Within harmonic transition-state theory on rev-vdW-DF2, the reaction N2H4* → 2 NH2* on Ru(0001) precovered with 2.0 tmm per nm² (1.02 nm² cell, tmm: trimethylenemethane) (remark: this method missed its lab check on clean surfaces' barriers; any barrier to entering the layer is left out) is found to have a log10 γ (reaction probability per gas-phase collision with the surface, no blocking by the layer, 300 °C) of 0.0. An N atom (bonded to 3 Si at 1.69 to 1.75 Å; 2.9 Å from the defect's centre; 3.6 Å into the amorphous Si2N2O from the interface) at an N vacancy (charge +1; 4.6 Å into the amorphous Si2N2O from the interface) in a stack of Si2N2O film on the Si(001) substrate was studied in PBEsol ΔSCF on HSE06 geometries (remark: atoms' shifts narrowly missed their lab check; one small model of the interface), where its N 1s core-level shift relative to the same atom in the defect-free structure equals 0.87 eV, its N 1s ΔBE, initial-state part (with defect minus without, same atom) equals 0.85 eV and its final-state (screening) contribution to the N 1s binding energy shift relative to the same atom in the defect-free structure equals 0.02 eV. the gas-phase ligand exchange Rh(C2H4)2(acac) + Si2H6 → RhH(C2H4)2 + CH3C(O)CHC(CH3)OSiH2SiH3 (acac: acetylacetonate) was studied in ωB97X-D3(BJ), where its length of the reacting Rh–O bond in the first reactant equals 2.05 Å, its Mayer bond order of the first reactant's reacting rhodium–oxygen bond equals 0.72, its Hirshfeld partial charge on the Rh atom of the first reactant equals 0.36 e, its r(Si-H) for the reacting bond of reactant 2 equals 1.49 Å, its Mayer bond order of the second reactant's reacting silicon–hydrogen bond equals 0.95 and its Hirshfeld partial charge on Si at the reaction site of the second reactant equals 0.2 e. One impact of a neutral 15 eV Ar atom on freestanding monolayer h-BN (incident along the normal, aimed at a point 0.1 Å from the highest B atom, on a line that passes 0.10 Å from B at the top and 1.38 Å from N at the top, slab at 0 K, at the moment of the greatest force on the projectile) was studied in r²SCAN+rVV10 on r²SCAN geometries (remark: not checked against measurements; one trajectory, not a mean), where its system potential energy measured from that of the unperturbed target and the free projectile equals 8.57 eV. Within transition-state theory on RPBE//r²SCAN+rVV10, the etch step CF4(g) → CF (on 3 Ta) + 3 F (each on 3 Ta) (CF4 breaking its C-F bond) on adsorbate-free Ta(110) (in-plane supercell area: 1.23 nm2) (remark: not checked against measurements) is found to have a log10 of the pseudo-first-order rate constant in s⁻¹ per free site, from the gas at 1 Torr and 25 °C of -19.1, a log10 of the pseudo-first-order rate constant in s⁻¹ per free site, from the gas at 1 Torr and 250 °C of -9.4 and a log10 of the pseudo-first-order rate constant in s⁻¹ per free site, from the gas at 1 Torr and 600 °C of -4.0. Within r2SCAN, interstitial Pd in amorphous Ta50N32O18 (relaxation started from the biggest holes in the network, averaged over sites) (remark: a learned potential made the glass) is found to have an electrons lost by Pd at the lowest-barrier hop's transition state (Bader analysis) of -0.21 e, a V_Bader(Pd) at the lowest-barrier saddle point of 19.6 Å³, a Pd magnetic moment at the saddle point of the easiest hop of 0 Bohr magnetons and a NN distance of Pd (saddle point, lowest-barrier hop) of 2.23 Å. interstitial In in amorphous Ni50Ta50 (relaxation started from the biggest holes in the network, averaged over sites) was studied in r2SCAN (remark: this method missed its lab check; a learned potential made the glass; single hops understate the barrier to diffusion), where its migration barrier of the lowest-energy single hop, relative to its starting site equals 1.81 eV. Si on Se's site in zinc-blende ZnSe (space group F-43m) (neutral, 2 unpaired electrons, 1e20 defects/cm³) was studied in r²SCAN + T-matrix and Boltzmann transport (remark: this method missed its lab check; leaves out scattering by the defect's spin or reorientation; rough, as its electronic state depends on the k-points), where its lattice thermal conductivity suppression (1 − κL/κL,0) at 300 K equals 50 % and its additional thermal resistivity at 300 K equals 55 m K/kW. An ordered monolayer of the alcohol C8H18O (R-OH → RO* + ½ H2, R = octyl) on uncoated NiAl(110) substrate was studied in BEEF-vdW on rev-vdW-DF2 geometries (remark: not checked against measurements; a small difference, which magnifies errors), where its differential reaction energy per molecule from 3.46 to 4.33 molecules/nm² (negative = favorable) equals -1.2 eV. Within binary-encounter-Bethe (BEB) theory on G0W0 levels//ωB97X-D3(BJ), gaseous GaMe(OH)2 (name: dihydroxo(methyl)gallium) (remark: not checked against measurements) is found to have a total EI cross section (100 eV) of 10.1 Å², a total EI cross section (200 eV) of 8.58 Å², a total EI cross section (500 eV) of 5.46 Å² and a total EI cross section (1000 eV) of 3.46 Å². Within PBEsol on r²SCAN geometries, Ta migration by the vacancy mechanism in Ti2AlN (space group P63/mmc) (on Al's site, paired with a vacancy of Al) (remark: not checked against measurements) is found to have an Eb(solute–vacancy), with Eb > 0 for attraction of 0.01 eV. Within r2SCAN, an H on metal at an O vacancy holding two H (charge 0) in amorphous In-Zn oxide (In:Zn = 1:3) (remark: such values missed their lab check, which had only other elements; a learned potential made the glass; some sites include a lasting rearrangement of the glass) is found to have an avg. absolute ²H QCC (C_Q, 14 sites) of 0.060 MHz, a ²H C_Q magnitude (min. of 14 sites) of 0.030 MHz, a ²H quadrupole coupling e²qQ/h (C_Q), largest magnitude among 14 sites of 0.076 MHz, a 1σ spread in the magnitude of C_Q(²H) across 14 sites of 0.014 MHz, a mean absolute value of C_Q(H-2) over the 4 sites bonded to 1 In plus 1 Zn of 0.066 MHz and an average of abs(C_Q) for hydrogen-2 over the 6 sites where it is bound to 2 Zn of 0.057 MHz. An ordered monolayer of C6H6O (R-OH → RO* + H*, R = phenyl, H* on a surface anion) on clean monoclinic ZrO2(001) (1-molecule cell, 3.73 molecules/nm²) was studied in rev-vdW-DF2 (remark: not checked against measurements; the surface may rebuild to a lower form), where its grafting energy per molecule from the vapour onto the ungrafted surface (favourable when negative) equals -2.07 eV and its energy change per unit area on reaction of the gas with the uncoated surface (negative if energy is released) equals -7.7 eV/nm². Within harmonic transition-state theory on RPBE//rev-vdW-DF2, the surface reaction SiClI2(ads) → SiI2(ads) + Cl(ads) on ScSi(010) with mixed Sc/Si termination (c < a < b) (remark: a reactant or product has no intact minimum; further bonds break past the saddle) is found to have a log10(k1/s⁻¹), forward step, T = 200 °C of 7.3, a log10(k1/s⁻¹), forward step, T = 300 °C of 8.2 and a log10(k1/s⁻¹), forward step, T = 400 °C of 8.8. Within DD-PBE0 on HSE06 geometries, Si substituting for Hf paired with a vacant O site in ordered Hf0.5Zr0.5O2 (space group No. 7) (polar orthorhombic phase, Hf and Zr in alternate (001) planes, charge -1, spin 1/2, on the O site with 2 Hf and 1 Zr at a mean 2.11 Å, about C1 symmetry, nucleus: Zr with 7 O at 2.09 to 2.29 Å, 3.12 Å from the atom with the most spin) is found to have a quadrupole interaction constant eQV_zz/h for zirconium-91 of 18.6 MHz and a Voronoi spin population of the atom of 0.090 electrons. Within rev-vdW-DF2//r²SCAN+rVV10, the ligand transfer F* + Al(CH3)3 → CH3* + AlF(CH3)2, which hands CH3 to a top Hf atom (originally bonded to 5 F and 3 O; already with 1 CH3 in place of as many F) on surface-fluorinated monoclinic HfO2(-111) (F coverage: 18.3 atoms/nm²) (in-plane supercell area: 1.31 nm2) (remark: r2SCAN+rVV10 missed its lab check on barriers; a higher saddle may lie on the way; a surface atom is also pulled from its site; the starting surface has a lower form; the surface is metastable, as it has a lower form) is found to have an activation energy from the adsorbed state of 0.72 eV, an energy of the transition state relative to the isolated reactants of 0.08 eV and a reverse activation energy from the adsorbed products of 1.52 eV. The reaction Ga-O + NH3 → Ga-NH2 + H-O of one molecule with one Ga-O bond in amorphous-phase Ga2O3 (representative scissile bond of 1.84 Å, attacked Ga center 4-fold coordinated by O, departing O 3-fold by Ga, angled 114° and 114° from that bond) was studied in transition-state theory on r²SCAN+rVV10 (remark: not checked against measurements; a learned potential made the glass; other bonds change too; the search is unsure in glasses with a metal; includes the molecule's move from another atom, where it may react more easily; the attacked bond doesn't fully break; no tunnelling or back reaction), where its lg k at 400 °C (rate constant k in s⁻¹, reactant molecule already beside the bond) equals -2.3 and its lg k at 900 °C (rate constant k in s⁻¹, reactant molecule already beside the bond) equals 4.4. Within r²SCAN+rVV10, ZB BeO containing 8.33% zinc (cation basis) (zero external stress, random alloy modelled by one Be44Zn4O48 SQS) is found to have a cell volume normalized per cation site of 14.33 Å³. Within HISS, Be on Al's site next to a vacancy of N in wurtzite AlN (space group P63mc) (net spin 1 μB at charge +1 and 0 μB at charge 0) (remark: this method missed its lab check) is found to have a donor level (1+/0) above Ev of 2.30 eV and a donor level (1+/0) below Ec of 4.31 eV. the transition state for gas-phase ligand exchange between AlH(CH3)2 and SnCl4 to give AlH(CH3)Cl and Sn(CH3)Cl3 (on the singlet potential energy surface) was studied in ωB97X-D3(BJ), where its r(Al–C) for the bond being broken equals 2.00 Å, its Mayer bond order (MBO) of the Al–C bond being broken equals 0.87, its r(Sn–Cl) for the bond being broken equals 2.35 Å, its Mayer bond order (MBO) of the Sn–Cl bond being broken equals 0.79, its incipient Al–Cl bond distance equals 2.45 Å and its Mayer bond order (MBO) of the Al–Cl bond being formed equals 0.40. Within r2SCAN, an In atom (bonded to 6 O; 3.12 Å from the defect) at an O vacancy holding one H (charge +1; as H on metal; the missing O was bonded to 2 In, 1 Ga and 1 Zn; nearest metals Ga at 1.9 Å, Zn at 2.1 Å, In at 2.3 Å, In at 2.7 Å and In at 3.2 Å) in a-In–Ga–Zn–O with cation ratio In:Ga:Zn = 3:2:1 (remark: such values missed their lab check, which had only other elements; a learned potential made the glass; the sign means little, as η is near 1) is found to have a ¹¹⁵In NQCC (C_Q) of 274 MHz and an asymmetry parameter η of the electric field gradient tensor of 0.97. An In atom (bonded to 5 O at 2.05 to 2.25 Å) in amorphous InGaO_x (In/Ga = 1/2) (melt-quench model no. 4, without defects) was studied in HSE06 on r²SCAN geometries (remark: such values missed their lab check, which had only other elements; a learned potential made the glass), where its ¹¹⁵In NQCC (C_Q) equals -165 MHz. An O atom (bonded to 3 In and 1 Ga; 3.97 Å from the defect) at interstitial H (charge +1; as a hydroxyl; nearest metals Ga at 2.5 Å, In at 2.5 Å, In at 2.6 Å, In at 2.6 Å and In at 3.1 Å) in amorphous InGaO_x (In/Ga = 3/1) was studied in LAK on r²SCAN geometries (remark: such values missed their lab check; a learned potential made the glass), where its ¹⁷O NMR quadrupolar coupling parameter C_Q equals 1.85 MHz. Within LAK on r²SCAN geometries, an O atom (bonded to 1 In and 2 Ga; 3.82 Å from the defect) at an O vacancy (charge 0; the missing O was bonded to 1 In and 2 Ga; nearest metals Ga at 1.5 Å, In at 2.1 Å, Ga at 2.1 Å, In at 3.0 Å and In at 3.5 Å) in amorphous InGaO_x (In/Ga = 2/1) (remark: such values missed their lab check; a learned potential made the glass) is found to have a ¹⁷O NMR quadrupolar coupling parameter C_Q of 5.57 MHz. Interstitial N diffusion in Ti2AlC (space group No. 194) was studied in r²SCAN+rVV10 on rescaled r²SCAN geometries (remark: not checked against measurements; reaching this path from the most stable site may cost more), where its classical energy barrier to three-dimensional migration (no ZPE) equals 3.67 eV and its migration energy Em for three-dimensional diffusion including r2SCAN ZPE equals 3.64 eV. An O atom (neighbours Ga at 1.84 Å (which has 4 O), Ga at 1.87 Å (4 O), Ga at 1.95 Å (5 O)) in amorphous GaZnO_x (Ga/Zn = 2/1) (melt-quench model no. 4, without defects) was studied in HSE06 ΔSCF on r²SCAN geometries (remark: not checked against measurements; a learned potential made the glass), where its O 1s XPS binding energy shift vs. the mean over O atoms in the defect-free film equals 0.23 eV. Within HSE06, an O vacancy with added 2 H near the interface of Al2O3 on 4H-SiC(0001) (0.8 Å into the amorphous Al2O3 from interface 1, the Si face, (0001), of 4H-SiC against Al2O3) (remark: one site in one model; the passivant doesn't stay bonded at the defect; this method missed its lab check) is found to have an isotropic Si-29 hyperfine coupling constant of the atom with the largest spin density, charge state +3 of -325.2 MHz. an unsaturated bond on a Si atom bonded to three other Si atoms, close to the interface of SiO2 on Si(001), model 3 (0.8 Å into the Si from interface 2, total charge 0, reaction: Si• + HCl → Si-Cl + H) was studied in HISS (remark: one path at one site in one model; the released atom ends up bonded, not free; may include a change elsewhere in the stack; not checked against measurements), where its reverse barrier equals 1.17 eV. Within r²SCAN on r²SCAN+rVV10 geometries, one HCl molecule in amorphous GeSe2 (remark: not checked against measurements; a learned potential made the glass; in some cells the gas only turns or shifts at the saddle, or the barrier is only a lower bound for its path, or a lower path may be missing, or counted from a lower form of the glass, or the top is approximate, as no saddle converged, or one of the path's saddles is unconfirmed, so the barrier may be too low) is found to have a 5-cell median of the bottleneck energy on the easiest diffusion path through the glass, relative to the most stable site of 0.87 eV. Within HSE06 ΔSCF on r²SCAN+rVV10 geometries, a Si atom (in H3O2Si; bonded to 2 H and O, and to O of the surface) of the adsorbed product of the step O-SiH3* + H2O2 → O-SiH2(OOH)* + H2 (earlier: SiH3(NiPr2) binds at O-H and loses NiPr2 as HNiPr2) on α-cristobalite SiO2(101) with 4.9 Q³ silanols/nm² (at a coverage of 0.61/nm²) (remark: its lab check passed, but had no case like this; the product may have lower forms) is found to have an EB(Si 2p3/2) (adsorbate-free surface E_vac = 0, calibrated to one experimental line) of 107.85 eV and a Si 2p3/2 BE shift from the substrate signal of -0.84 eV. Within r²SCAN+rVV10, one Re atom on free-standing monolayer 1H-MoSe2 with two Se vacancies, one in each face and as close as they can be (at the transition state for passing through) is found to have an absolute out-of-plane displacement from the sheet mid-plane of 0.11 Å, a QB(Re) of -0.25 e, a Re magnetic moment (Hirshfeld) of 0.40 Bohr magnetons, a total magnetisation of 1 Bohr magnetons, a minimum Re–Mo distance of 2.24 Å and a minimum Re–Se distance of 2.84 Å. Within G0W0@ωB97X-D3(BJ)//ωB97X-D3(BJ), gaseous Si(NMe2)(OMe) (name: (dimethylamido)(methoxo)silicon) is found to have a binding energy of occupied level 1, counted from the highest, with levels of like energy grouped of 8.8 eV, a binding energy of occupied level 2, counted from the highest, with levels of like energy grouped of 9.1 eV, a binding energy of occupied level 3, counted from the highest, with levels of like energy grouped of 11.4 eV, a binding energy of occupied level 4, counted from the highest, with levels of like energy grouped of 11.9 eV, a binding energy of occupied level 5, counted from the highest, with levels of like energy grouped of 13.3 eV and a binding energy of occupied level 6, counted from the highest, with levels of like energy grouped of 14.0 eV.